vdW-DF3-opt2 gives Ni3S2 (R32) a formation energy of -0.43 eV/atom. Experimentally, it has a formation enthalpy of -48.5 kcal/mol (heazlewoodite).